{"compound": "CoMn2Si", "space_group": "No. 216", "method": "rev-vdW-DF2+SOC", "remark": "doubtful", "density of states within about 0.2 eV of the Fermi level [states/eV per atom]": 0.798, "largest spin moment on one atom [μB]": 2.848, "largest orbital moment on one atom, in size [μB]": 0.036}
{"compound": "W3Ge4", "space_group": "No. 139", "method": "HSE06", "volume [Å³ per atom]": 15.0}